DFT results

Y4BiTe3(1 0 0) surface (I4/mmm), 15.3 Å thick; r2SCAN+SOC; E_vac − EF 3.09 eV
GaBiO4(1 0 0) surface (Cmmm), 9.9 Å thick; PBEsol+D3(BJ); E_vac − EF 7.04 eV
Sr4In2Ga, slab model of the (10-11) surface, roughly 14 angstroms thick, using the ordered phase's crystallographic axes, outermost strontium atoms replaced by calcium; DFT (r2SCAN); E_vac − EF 3.07 eV
Sc2PdCu2, slab model of the (110) surface, ≈12-Å-thick layer, indices in the ordered crystal's lattice basis; HSE12; E_vac − EF 3.78 eV
HgSb2(1 1 0) surface (I4_1/amd), 6.2 Å thick; r2SCAN+SOC; E_vac − EF 4.47 eV
Pt5NiGeSi2(1 0 0) surface (I-4m2), 5.8 Å thick; hybrid DFT (HSE06) (remark: doubtful: the cell's symmetry or starting geometry may have kept it from a lower structure); E_vac − EF 4.96 eV
W3Al8(1 0 0) surface (C2/m), 13.4 Å thick; DFT (LDA); E_vac − EF 4.31 eV
Pt4AuCu(1 1 0) surface (P4/mmm), 3.9 Å thick; hybrid DFT (HSE06); E_vac − EF 5.56 eV
Ti2Ag (I4/mmm), (101) surface, 14.1 Å film; HISS; E_vac − EF 3.20 eV
MgRuGa2(0 1 0) surface (P2_1/c), 11.1 Å thick; DFT (PBEsol); E_vac − EF 4.55 eV
NbPd, (100) film, about 9 Å thick (on the ordered crystal's own axes), with Ta for the outermost Nb; DFT (LDA); E_vac − EF 4.83 eV
HfCu4Zn4(1 0 0) surface (I4/mmm), 4.2 Å thick; vdW-DF2; E_vac − EF 4.80 eV